Computed values

According to r2SCAN+U shifted to the HSE06 gap, NiSnO3 [R3c] has a real part of the refractive index at 589 nm with the electric field perpendicular to c of 2.10 and a refractive index n in the crystallographic c direction at λ = 589 nm of 2.07.
According to r2SCAN shifted to the HSE06 gap, InSbO3 [No. 160] has a real part of the refractive index at 589 nm with the electric field perpendicular to c of 2.08 and a refractive index n in the crystallographic c direction at λ = 589 nm of 2.03.
At the r2SCAN shifted to the HSE06 gap level, CsRu(PO4)2 [R-3] shows a real part of the refractive index at 589 nm with the electric field perpendicular to c of 2.52 and a refractive index n in the crystallographic c direction at λ = 589 nm of 2.27.
At the r2SCAN shifted to the HSE06 gap + spin-orbit coupling level, Rb2Ca2BiAs [No. 99] shows a real part of the refractive index at 589 nm with the electric field perpendicular to c of 3.07 and a refractive index n in the crystallographic c direction at λ = 589 nm of 3.22.
At the r2SCAN+rVV10 shifted to the HSE06 gap level, Sr7Br2Cl12 [No. 174] shows a real part of the refractive index at 589 nm with the electric field perpendicular to c of 1.82 and a refractive index n in the crystallographic c direction at λ = 589 nm of 1.81.
At the r2SCAN+rVV10 shifted to the HSE06 gap level, Cs2PuBr2Cl4 [No. 139] shows a real part of the refractive index at 589 nm with the electric field perpendicular to c of 1.79 and a refractive index n in the crystallographic c direction at λ = 589 nm of 1.84.
According to r2SCAN+rVV10 shifted to the HSE06 gap, Tl2Mg(CO3)2 [No. 148] has a real part of the refractive index at 589 nm with the electric field perpendicular to c of 2.07 and a refractive index n in the crystallographic c direction at λ = 589 nm of 1.86.
At the r2SCAN+U+rVV10 shifted to the HSE06 gap level, Fe2InI8 [No. 8] shows a refractive index nb at 589 nm of 2.37, a principal refractive index at 589 nm (axis inclined 10° to c) of 2.59 and a refractive index at 589 nm for light polarized at 12° to a of 2.84.
According to r2SCAN+rVV10 shifted to the HSE06 gap, Na3PrTb2Te6 [No. 12] has a refractive index along c* at a wavelength of 589 nm of 2.78, a refractive index nb at 589 nm of 3.11 and a refractive index na at 589 nm of 3.11.
At the r2SCAN+rVV10 shifted to the HSE06 gap level, C14H18Ag2Br4N2 [No. 14] shows a principal refractive index at 589 nm (axis inclined 37° to c) of 1.72, a refractive index nb at 589 nm of 1.87 and a refractive index at 589 nm for light polarized at 45° to a of 1.90.
According to r2SCAN+U shifted to the HSE06 gap, Na2CeUCl8 [P2/m] has a refractive index at 589 nm for light polarized at 39° to a of 1.66, a principal refractive index at 589 nm (axis inclined 41° to c) of 1.71 and a refractive index nb at 589 nm of 1.74.
At the r2SCAN shifted to the HSE06 gap level, Cs4Hg2PbSn [Amm2] shows a refractive index na at 589 nm of 3.51, a refractive index nb at 589 nm of 2.51 and a refractive index n in the crystallographic c direction at λ = 589 nm of 4.33.